HSE06 predicts that the (Ga$_{\mathrm{Si}}$–Li$_{\mathrm{i}}$) defect complex in low quartz (silicon(IV) oxide) (charge -1, spin 1/2, about C1 symmetry, nucleus: O with 1 Si at 1.58 Å, 1 Li at 1.82 Å and 1 Ga at 2.01 Å, 2.01 Å from the atom with the most spin) (remark: this charge is never the stable one) has a ¹⁷O A-tensor eigenvalue of smallest magnitude of -30.3 MHz, a ¹⁷O principal hyperfine coupling constant (middle by magnitude) of -30.5 MHz, an oxygen-17 hyperfine interaction tensor eigenvalue farthest from zero of -34.6 MHz and a core spin-polarisation contribution to A$_{iso}$(¹⁷O) of 0.25 MHz.

PBE0-D3(BJ)/SMD//B3LYP-D4 gives the breaking of the Si-N bond by NH$_2$O⁻(aq) in SiN_x modeled as the cluster Si(NH$_2$)$_3$-N(SiH$_3$)$_2$ (3 additional explicit water molecules, 1 M etchant, associative mechanism) (remark: this method missed its lab check; no saddle was found, so a constrained structure stands in for it) a ΔG‡(TS1) vs. separated reactants (Si–O formation, 25 °C) of 47.2 kJ/mol.

RPBE//rev-vdW-DF2 gives the reaction AlI2* + CuCl* → AlClI2* + Cu* on Al/Cu-terminated η2-CuAl(001) (axes b < c < a) (remark: this method puts whole depositions too far uphill) a ΔE$_r$ (each adsorbed species calculated separately) of 0.09 eV.

PBEsol ΔSCF on r2SCAN+rVV10 geometries predicts that a surface Pt atom (bonded to 9 Pt, and to C of the adsorbate; 0.1 Å above the adsorbate-free surface's top heavy atom; one of 2 alike) beside intact adsorbed acetylacetone (enol) on clean Pt(111) surface (surface coverage 0.94 nm⁻²) (remark: its lab check passed, but had no case like this) has a Pt 4f7/2 binding energy (referenced to the Fermi level, calibrated to one measured line) of 71.26 eV and an E$_B$(Pt 4f7/2) − E$_B$(substrate Pt 4f7/2) of 0.19 eV.

DD-PBE0 on HSE06 geometries gives a Cu$_{\mathrm{Ga}}$ center in zinc-blende gallium monophosphide (F-43m, no. 216) (charge -1, spin 1/2, about C1 symmetry, nucleus: Cu with 4 P at 2.29 to 2.30 Å, part of the defect and with the most spin) an integrated spin magnetization in the atom's Voronoi volume of 0.252 electrons.

r2SCAN+rVV10 gives the reaction Ge-S + HBr → Ge-Br + H-S of one molecule with one Ge-S bond in vitreous GeS$_2$ (one site chosen for a low-lying TS, d(Ge–S) = 2.21 Å, ∠Ge–S–Ge = 99°, 4 S on the attacked Ge, 2 Ge on the leaving S) (remark: this method missed its lab check on reaction energies; a learned potential made the glass; the attacked bond doesn't fully break) a ΔE$_r$ with respect to the isolated gas molecule and the empty glass host (exothermic if < 0) of -0.21 eV.

RPBE on rescaled r2SCAN geometries gives the Cu_Mo-H_i pair in molybdenum (Im-3m, no. 229) (108-site supercell, pair separation 1.68 Å, 2 common host neighbors, H coordinated by 3 Mo) (remark: not checked against measurements) a binding energy E$_b$ (positive values indicate an attractive interaction) of 0.347 eV.

r2SCAN gives an O atom (bonded to 1 In, 1 Ga and 2 Zn at 1.86 to 2.18 Å) in a-InGaZnO (In:Ga:Zn = 2:1:3) (melt-quench model no. 7, without defects) (remark: such values missed their lab check; a learned potential made the glass) a ¹⁷O QCC (C_Q) of 2.72 MHz and an asymmetry parameter of the nuclear quadrupole interaction of 0.36.